Calculated properties

NaMnNiF6 (C2/c) | r²SCAN | largest atomic spin magnetic moment: 3.830 μ_B